Ba2GeTe3 (C2/c) by r2SCAN+rVV10 → average Bader charge of Ba 1.39 e, average Bader charge of Ge 0.53 e, average Bader charge of Te -1.10 e
Ca2Ir4GaSi3 (P-4m2) by DFT (r2SCAN) → average Bader charge of Ca 1.43 e, average Bader charge of Ir -1.68 e, average Bader charge of Ga 0.60 e, average Bader charge of Si 1.08 e
ordered Zr0.75Ti0.25 (P63/mmc) by DFT (r2SCAN) → average Bader charge of Zr -0.04 e, average Bader charge of Ti 0.12 e
Co3Ni2Pt4 (C2/m) by DFT (r2SCAN) → average Bader charge of Co 0.53 e, average Bader charge of Ni 0.30 e, average Bader charge of Pt -0.55 e
Sc11Cu4In9 (Cmmm) by DFT (r2SCAN) → average Bader charge of Sc 1.41 e, average Bader charge of Cu -1.38 e, average Bader charge of In -1.11 e
Pt9AuGa2 (P4/mmm) by DFT (r2SCAN) → average Bader charge of Pt -0.23 e, average Bader charge of Au 0.03 e, average Bader charge of Ga 1.03 e
Mg2Co5ZnB2 (P4/mbm) by DFT (r2SCAN) → average Bader charge of Mg 1.61 e, average Bader charge of Co -0.41 e, average Bader charge of Zn -0.09 e, average Bader charge of B -0.53 e
BaPd3S4 (Pm-3n) by DFT (r2SCAN) → average Bader charge of Ba 1.41 e, average Bader charge of Pd 0.37 e, average Bader charge of S -0.63 e